Computed values

| compound | system | functional | Co–N distance between the reacting atoms in the transition state [Å] | d(Co–C)_TS, shortest of 6 reacting pairs [Å] | largest of 6 reacting Co–C interatomic distances at the saddle point [Å] |
|---|---|---|---|---|---|
| bare Co(0001) | reaction [C6H17N2Si]* + CoCp2 → C5H5* + [C6H17N2Si]Co(C5H5)* (CoCp2 = bis(cyclopentadienyl)cobalt) at a full inhibitor layer of bis(dimethylamino)dimethylsilane (bound by SiMe2(NMe2)2 → SiC6H17N2* + ½ H2; 0.7 per nm²), 1.47 nm² cell | r2SCAN+rVV10 | 3.77 | 2.04 | 3.19 |